First-principles data

r2SCAN+rVV10 gives SnSi2O6 in C2/c an electrons' distance to the next band at their edge of 2.24 eV, a holes' least distance to the next band, among the states near their edge of 0.00 eV, a hole mass in the lightest direction of 1.81 mₑ, a hole mass in the heaviest direction of 19.49 mₑ, a distance from the holes' edge to the other spin's of 0.00 eV and a holes' distance to the next band at their edge of 0.14 eV.

r2SCAN predicts that CuAl5Se8 in F-43m has an electrons' distance to the next band at their edge of 0.22 eV, a holes' least distance to the next band, among the states near their edge of 0.00 eV, a hole mass in the lightest direction of 1.13 mₑ, a hole mass in the heaviest direction of 1.13 mₑ, a distance from the holes' edge to the other spin's of 0.00 eV and a holes' distance to the next band at their edge of 0.31 eV.

r2SCAN+rVV10 gives Ag3Sc(PO4)2 in C2/m an electrons' distance to the next band at their edge of 2.29 eV, a holes' least distance to the next band, among the states near their edge of 0.49 eV, a hole mass in the lightest direction of 2.37 mₑ, a hole mass in the heaviest direction of 15.71 mₑ, a distance from the holes' edge to the other spin's of 0.00 eV and a holes' distance to the next band at their edge of 0.71 eV.

r2SCAN+rVV10 gives Bi2SiO5 in Cmc21 an electrons' distance to the next band at their edge of 1.05 eV, a holes' least distance to the next band, among the states near their edge of 0.45 eV, a hole mass in the lightest direction of 0.69 mₑ, a hole mass in the heaviest direction of 6.13 mₑ, a distance from the holes' edge to the other spin's of 0.00 eV and a holes' distance to the next band at their edge of 0.55 eV.

r2SCAN+rVV10 gives HgBe2Se3 in Fdd2 an electrons' distance to the next band at their edge of 0.51 eV, a holes' least distance to the next band, among the states near their edge of 0.00 eV, a hole mass in the lightest direction of 0.33 mₑ, a hole mass in the heaviest direction of 4.59 mₑ, a distance from the holes' edge to the other spin's of 0.00 eV and a holes' distance to the next band at their edge of 0.05 eV.

Measurements on ZnSe (F-43m) find a hole mass of 0.6 m_e (zincblende, 300 K). r2SCAN+rVV10 gives zinc-blende ZnSe in F-43m an electrons' distance to the next band at their edge of 4.43 eV, a holes' least distance to the next band, among the states near their edge of 0.00 eV, a hole mass in the lightest direction of 0.64 mₑ, a hole mass in the heaviest direction of 0.64 mₑ, a distance from the holes' edge to the other spin's of 0.00 eV and a holes' distance to the next band at their edge of 0.00 eV.

r2SCAN+rVV10 predicts that Ba2ZnSi2O7 in C2/c has an electrons' distance to the next band at their edge of 1.00 eV, a holes' least distance to the next band, among the states near their edge of 0.02 eV, a hole mass in the lightest direction of 2.02 mₑ, a hole mass in the heaviest direction of 13.02 mₑ, a distance from the holes' edge to the other spin's of 0.00 eV and a holes' distance to the next band at their edge of 0.15 eV.

r2SCAN predicts that 2H-YCuO2 has an electrons' distance to the next band at their edge of 0.81 eV, a holes' least distance to the next band, among the states near their edge of 0.00 eV, a hole mass in the lightest direction of 2.62 mₑ, a hole mass in the heaviest direction of 11.68 mₑ, a distance from the holes' edge to the other spin's of 0.00 eV and a holes' distance to the next band at their edge of 0.00 eV.